{"formula": "Cu2GaTe2I", "sg": "I-4m2", "xc": "r2SCANh", "calculated minimum direct band gap [eV]": 1.00, "calculated density [g/cm^3]": 5.84}
{"formula": "Ba5TlBi2", "sg": "I4/mcm", "case": "temperature: 400", "xc": "PET-MAD", "mean linear thermal expansion coefficient from 300 to 400 K by molecular dynamics with a universal interatomic potential [ppm/K]": 10.9, "thermal expansion anisotropy (max − min over the cell axes) from 300 K to 400 K in MD with a universal interatomic potential [ppm/K]": 67.9}
{"formula": "HfNbGaC", "sg": "No. 156", "xc": "PBEsol", "formation energy per atom [eV atom⁻¹]": -0.66}
{"formula": "FeZrF6", "sg": "No. 71", "xc": "r2SCAN+U", "first-step weight loss due to F2 release [%]": 14.6}
{"formula": "HgS", "sg": "No. 15", "xc": "r2SCAN+rVV10", "formation energy per atom [eV atom⁻¹]": -0.21, "lab value": "HgS (α (cinnabar), P3121): formation enthalpy = -58.2 kJ/mol, or -0.302 eV/atom (298 K)"}
{"formula": "CoNi2In3", "sg": "No. 65", "xc": "r2SCAN", "calculated density [g/cm^3]": 8.27, "ΔE vs. competing phases [meV per atom]": 88, "atomization energy per atom [eV atom⁻¹]": 3.64, "total DOS at the Fermi energy [per eV per atom]": 0.63}
{"formula": "Rb3TaS4", "sg": "Pnma", "xc": "r2SCAN+rVV10", "formation energy per atom [eV atom⁻¹]": -1.50}
{"formula": "CrRhTeO6", "sg": "No. 113", "xc": "r2SCAN+U", "net magnetization [Bohr magnetons per atom]": 0.00}